Formula  Space group  System  Method  Remark  Formation energy [eV per atom]  lab value
ordered In0.5Al0.5P0.5Sb0.5  #160  -  DFT (PBEsol)  -  -0.19  -
BeCd3S3Se  #156  -  r2SCAN meta-GGA  doubtful: it includes the strain energy of another functional's geometry  -0.75  -
CrMoO6  P4/mmm  -  DFT (PBE)  -  -1.46  -
Ta3NbIr4  I4/mmm  -  SevenNet-l3i5 (machine-learned potential)  -  -0.55  -
6H-SiC  -  started as P63mc (form 2)  DFT (PBEsol)  -  -0.27  formation enthalpy -65.2 kJ/mol (6H, 298 K)
GaAlIn2N3As  #8  -  DFT (PBEsol)  -  -0.23  -
ordered SrHf0.5Ti0.5O3  #38  started as Amm2  SevenNet-0 (machine-learned potential)  -  -3.28  -
V3HgMgO8  #186  -  PBE+U  -  -2.23  -
Ga3Sb2As  #119  -  DFT (PBEsol)  -  -0.16  -
Al3Pt  #123  -  PET-OMat-S (machine-learned potential)  -  -0.46  -
WNb2O6  #136  -  DFT (PBEsol)  -  -2.42  -
CoAuO2  #166  -  DFT-LDA  doubtful: it includes the strain energy of another functional's geometry  -1.02  -